Calculated properties

Q: What does DD-PBE0 on HSE06 geometries give for Nb substituting for Hf complexed with Sc substituting for Hf (NbHf–ScHf) in monoclinic hafnium oxide (charge +1, spin 1/2, about C1 symmetry, nucleus: O with 3 Hf at 2.03 to 2.16 Å, 2.83 Å from the atom with the most spin)?
A: The ¹⁷O Fermi contact term is -5.87 MHz, the ¹⁷O anisotropic HFCC A_aniso (A∥ = A_iso + 2A_aniso) is -7.25 MHz, the C_Q(¹⁷O) is -1.07 MHz and the Voronoi atomic spin population ρ is 0.041 electrons.